DFT results

1. monoclinic HfO2 in P21/c, Ba on Hf's site next to C on O's site, charge +1, spin 1/2, on the O site with 3 Hf at a mean 2.08 Å, about C1 symmetry, nucleus: Hf with 6 O at 2.07 to 2.22 Å and 1 C at 2.37 Å, 2.37 Å from the atom with the most spin: hybrid DFT (HSE06) (remark: this charge is never the stable one; the isotropic part lacks core polarization) A_iso(¹⁷⁷Hf) -15.2 MHz, ¹⁷⁷Hf anisotropic hyperfine parameter b (A∥ = a + 2b) 1.82 MHz